Simulation summary

| Crystal | Symmetry | Case | Theory | Result |
|---|---|---|---|---|
| ordered Sn0.5Ge0.5Se | Pmc21 | - | MS2 | hole mass (harmonic mean over directions) 0.415 m_e |
| In2NAs | P3m1 | biaxial ε∥ = -1.5%, (10-10) plane | PET-OMAD-S (machine-learned potential) | volume 21.0 Å³ per atom |
| MnFePt2 | I-4m2 | - | RPBE | density of states within about 0.2 eV of the Fermi level 0.630 states/eV per atom; mean Fermi velocity 3.472 10⁵ m/s; spin polarisation near the Fermi level 51.46 %; largest spin moment on one atom 3.570 μB |
| PtTl2 | I4/mcm | - | r2SCAN | bulk modulus 75 GPa |